{"compound": "CaMnN₂", "space_group": "P2₁/c, monoclinic", "method": "r²SCAN", "volume [Å³/atom]": 13.2}
{"compound": "Au₂VSb", "space_group": "Pmma, orthorhombic", "method": "r2SCAN+rVV10", "volume [Å³/atom]": 19.0}
{"compound": "FeZrO₄", "space_group": "Pc, monoclinic", "method": "r2SCAN+U", "volume [Å³/atom]": 11.7}
{"compound": "AlZr₃N₅", "space_group": "C2/m, monoclinic", "method": "r²SCAN", "volume [Å³/atom]": 12.8}
{"compound": "Al₆O₈(O₂)", "space_group": "C2/m, monoclinic", "method": "r²SCAN", "volume [Å³/atom]": 9.0}
{"compound": "Ba₃Zn₃N₄", "space_group": "P6̄2m, hexagonal", "method": "r²SCAN", "volume [Å³/atom]": 22.8}
{"compound": "BaMn2Te2S", "space_group": "Pmmn", "method": "r2SCAN+rVV10", "volume [Å³/atom]": 30.9}
{"compound": "Pt₃P₂", "space_group": "Cmcm, orthorhombic", "system": "spin-restricted", "method": "r²SCAN", "volume [Å³/atom]": 17.2}
{"compound": "Mn₂NiAu", "space_group": "I4/mmm, tetragonal", "method": "r²SCAN", "volume [Å³/atom]": 14.4}
{"compound": "RuSiO₄", "space_group": "P2₁, monoclinic", "method": "r²SCAN", "volume [Å³/atom]": 11.2}
{"compound": "Ti₆CuGa", "space_group": "P4/mmm, tetragonal", "method": "r²SCAN", "volume [Å³/atom]": 16.1}
{"compound": "Li6Mn2ON2S", "space_group": "P-1", "method": "r²SCAN", "volume [Å³/atom]": 11.6}
{"compound": "Cu₃WO₅", "space_group": "Pmmm, orthorhombic", "method": "r2SCAN+U", "volume [Å³/atom]": 12.4}
{"compound": "CsNa₂Sc₂TiSe₆", "space_group": "P3̄m1, trigonal", "method": "r²SCAN", "volume [Å³/atom]": 24.4}
{"compound": "Ag₄WO₅", "space_group": "P42₁2, tetragonal", "method": "r²SCAN", "volume [Å³/atom]": 15.0}
{"compound": "Sr₂CuTaO₆", "space_group": "R3̄, rhombohedral", "method": "r2SCAN+U", "volume [Å³/atom]": 12.2}
{"compound": "NiV₂O₅", "space_group": "C2/c, monoclinic", "method": "r2SCAN+U", "volume [Å³/atom]": 11.9}
{"compound": "ScGe₃As₅", "space_group": "R3m, rhombohedral", "method": "r2SCAN+rVV10", "volume [Å³/atom]": 22.7}
{"compound": "Cu₂RhIrRe₂S₈", "space_group": "P1̄, triclinic", "method": "HSE", "volume [Å³/atom]": 17.6}
{"compound": "Ba₂GeO₃", "space_group": "P2₁/c, monoclinic", "method": "r2SCAN+rVV10", "volume [Å³/atom]": 18.9}
{"compound": "TiMn₃RuP₄", "space_group": "P2₁/m, monoclinic", "method": "r2SCAN+rVV10", "volume [Å³/atom]": 14.5}
{"compound": "SrCaSc₂O₅", "space_group": "P2₁/c, monoclinic", "method": "r²SCAN", "volume [Å³/atom]": 13.1}
{"compound": "AgV₂O₅", "space_group": "P1̄, triclinic", "method": "r2SCAN+U", "volume [Å³/atom]": 11.8}
{"compound": "Cu₂RuO₃", "space_group": "P2₁/m, monoclinic", "method": "r²SCAN", "volume [Å³/atom]": 11.2}